r²SCAN+rVV10 run on GeIrSe (P21/c), (100) surface finished: surface energy = 1.3 J/m2
r²SCAN+rVV10 run on trigonal Hg₂W₃MoSe₆S₂ (#164) finished: density = 8.95 g/cm³, energy above competing phases = 11 meV/atom, cohesive energy = 4.52 eV/atom